First-principles data

r²SCAN+SOC predicts that Bi(Sb) (4-fold site) in barium palladium silver antimonide (BaPdAgSb₂) [No. 67] (1 in 12) has a substitution energy E_sub of 0.4 eV.